First-principles data

hybrid DFT (HSE06) predicts that V_O near the interface of SiO<sub>2</sub> and Si<sub>3</sub>N<sub>4</sub>, with SiO<sub>2</sub> on top (a-SiO<sub>2</sub> side, 0.2 Å from interface 2, site with 2 Si nearest neighbors) (remark: one site in one model; one charge is only metastable; the defect moves or rebonds away from this site; this method missed its lab check; includes rebonding) has a Franck–Condon (vertical) transition level from charge +1 to 0, above E<sub>v</sub> of a-Si<sub>3</sub>N<sub>4</sub> of 2.85 eV, a Franck-Condon shift in the final state of the +1 → 0 charge transition of 2.95 eV and a mass-weighted distortion ΔQ (+1/0) of 10.2 amu^½ Å.